Simulation summary

Within RPBE//r2SCAN+rVV10, the reaction Ga-O-H* + Ti(OMe)4 → Ga-O-Ti(OMe)3* + MeOH (next cycle's ligand exchange; following O-H* + GaMe3 → O-GaMe2* + CH4 and then O-GaMe2* + H2O → O-GaMe(OH)* + CH4 and then O-GaMe(OH)* + H2O → O-Ga(OH)2* + CH4; the grafted Ga is bonded to one O and one OH of the surface) on α-cristobalite SiO2(101) with 4.9 single silanols per nm² (1.63 nm² cell) (remark: not checked against measurements; the reference surface relaxed to a lower form; the starting fragment isn't quite the equation's) is found to have an E(separated products) − E(separated reactants) of 0.32 eV, a reaction energy ΔE at the best site sampled, with reactants and products at infinite separation of 0.25 eV, an energy of the adsorbed products relative to the separated reactants, prior to desorption of 0.18 eV and a volatile by-product desorption energy of 0.14 eV.
CH2C* dissociation to CHC* + H* on N/Ir(111) with 3.9 N atoms/nm² (lateral cell area: 1.03 nm²) was studied in r2SCAN+rVV10//rev-vdW-DF2 (remark: not checked against measurements), where its ΔrE for separately adsorbed species equals 0.78 eV.
the reaction Ru(acac)2* → Ru(acac)* + acac* on Al/Ru-terminated RuAl(110) (acac: acetylacetonate) was studied in RPBE//rev-vdW-DF2 (remark: this method puts whole depositions too far uphill), where its ΔrE for separately adsorbed species equals -0.28 eV.
Within RPBE//rev-vdW-DF2, cyclo[C(CH3)(O)CHCCCH](ads) → CH3C(O)CHCCCH(ads) on Rh(100) (remark: not checked against measurements) is found to have a ΔrE for separately adsorbed species of -0.68 eV.
Within RPBE//rev-vdW-DF2, the reaction C2H6* → C2H5* + H* on Al-terminated D023-ZrAl3(110) (remark: not checked against measurements) is found to have a ΔrE for separately adsorbed species of 0.38 eV.
Within RPBE//rev-vdW-DF2, the reaction H2O* → OH* + H* on Mo(110) with 1.1 toluene per nm² preadsorbed (lateral cell area: 1.75 nm²) (remark: not checked against measurements) is found to have a ΔrE for separately adsorbed species of -1.17 eV.